DFT results

Formula  Space group  Functional  Remark  Energy of mixing from K3NaS2O8 and K3NaTe2O8 in the P-3m1 structure [meV/atom]
K3NaTeSO8  P3m1  revPBE+D3  doubtful: it includes the strain energy of another functional's geometry  17.28